{"formula": "film of tetragonal MgSiAs2(101) on cubic BaSnO3(100), lattice match 3", "xc": "r²SCAN+rVV10 with HSE06 band edges", "valence offset (film less substrate) [eV]": 2.51, "conduction offset (film less substrate) [eV]": 1.68}
{"formula": "film of monoclinic HfO2(10-1) on trigonal La2O2Se(01-11)", "xc": "r²SCAN+rVV10 with HSE06 band edges", "valence offset (film less substrate) [eV]": -1.27, "conduction offset (film less substrate) [eV]": 1.14}